First-principles data

| crystal | space group | system | method | remark | result | lab value |
|---|---|---|---|---|---|---|
| SnAg₂CaS₄ | #121 | - | HSE06 hybrid DFT | - | calculated bandgap 2.12 eV | - |
| EuRbS₂O₈ | #15 | Va_S (q = 0) defect, supercell of 48 atoms | HSE06 hybrid DFT | - | calculated largest Eg near the Fermi energy 2.945 eV; calculated electronic gap between occupied and empty levels 0.399 eV; net spin magnetic moment per cell 24 μ_B; maximum atom-resolved spin moment 6.022 μ_B | - |
| Ga₅Ba₅Si | #187 | Ge_Si defect, 1 in every 4 substituted | PET-MAD-S 1.6 (machine-learned potential) | - | substitutional energy -0.66 eV | - |
| Rb₃CsSe₁₂ | #1 | - | HSE06 hybrid DFT | - | calculated bandgap 1.97 eV | - |
| TaInOBr₄ | #5 | two-dimensional (2D) nanosheet, 2 ML | r2SCAN+rVV10 | - | CBM effective mass 0.52 mₑ | - |
| NiCu2Si | I-4m2 | neutral Cu vacancy (site 2 of 2), 32-atom cell, from the pure elements | PET-OMat-S (machine-learned potential) | - | energy of formation 0.56 eV | - |
| Ta₃C₂ | #166 | - | HISS | - | density of electronic states g(E) within roughly 0.4 eV on either side of the Fermi level 0.244 states/eV per atom | - |
| Mg₁₅Sb | #187 | Va_Mg (q = 0) defect (site 2 of 5), 48-atom supercell, Sb-rich conditions | mBEEF | - | energy of formation 0.91 eV | - |
| SnGe₄SSe₄ | #160 | - | r2SCAN meta-GGA | - | formation energy -0.22 eV per atom | - |
| Bi5SbTe8S | Cm | - | r2SCAN+D3(BJ) | - | CBM effective mass 0.16 mₑ | - |
| AgLaSrSe₃ | #11 | (100) surface plane, thickness t = 22.9 Å | HISS+SOC | - | E_vac − E_CBM 3.76 eV | - |
| RhInF₆ | #148 | Mn_Rh defect, 1 in every 4 substituted | WC | doubtful | net spin magnetic moment per cell 4 μ_B | - |
| Sn₃GeP₄ | #12 | - | PET-OMat-S (machine-learned potential) | doubtful: it includes the strain energy of another functional's geometry | formation energy 0.04 eV per atom | - |
| Cu2SnP2 | P-3m1 | (10-11) surface, 5.9 Å film | HSE06 hybrid DFT | - | calculated bandgap 0.00 eV | - |
| BiAuTe | - | film with its surfaces parallel to the (001) planes, around 10 Å in thickness, indices relative to the ordered structure's axes, outermost Bi exchanged for In | r2SCAN meta-GGA | - | E_vac − E_CBM 4.65 eV | - |
| InAu₄ | #12 | Krᵢ (q = 0) defect, supercell of 30 atoms | r2SCAN+SOC | - | density of electronic states g(E) within roughly 0.4 eV on either side of the Fermi level 0.257 states/eV per atom | - |
| Sn₂Au₃Ge₂ | #12 | (110) surface plane, thickness t = 11.3 Å | MGGAC | - | density of electronic states g(E) within roughly 0.2 eV on either side of the Fermi level 0.343 states/eV per atom | - |
| PtSn₂S₂Se₄ | #156 | Va_Se (q = 0) defect (site 2 of 4), supercell size: 36 atoms, reference: pure elements | rev-vdW-DF2 | doubtful: it includes the strain energy of another functional's geometry | energy of formation 1.01 eV | - |
| ZnAgAu₂ | #166 | - | SevenNet-l3i5 (machine-learned potential) | - | formation energy -0.14 eV per atom | - |
| Sc₃Ca₅ | #65 | - | DFT (PBEsol) | - | average volume per atom 32.2 A^3/atom | - |
| lithium gallate | #122 | Va_O (q = 0) defect, supercell of 32 atoms | r2SCAN meta-GGA | - | average outward movement of the atoms coordinating the defect site 0.013 Å; maximum atomic displacement in the host lattice 0.273 Å | - |
| palladium ditelluride | #164 | Re_Pd defect, 1 in every 9 substituted | TM | - | density of electronic states g(E) within roughly 0.4 eV on either side of the Fermi level 0.473 states/eV per atom | - |
| Li₂Ba₂SbBi | #187 | (112̄0) surface plane, thickness t = 4.9 Å | HSE06 hybrid DFT | - | mean distance to the closest neighbouring atom 2.919 Å; slab thickness between the outermost nuclei 2.698 Å; shortest nearest-neighbor distance 2.646 Å | - |
| alumina | #194 | (101̄0) surface plane, thickness t = 10.5 Å | sX-LDA | - | calculated bandgap 3.92 eV | bulk Al2O3 (phase not stated): band gap = 8.8 eV (approximate) |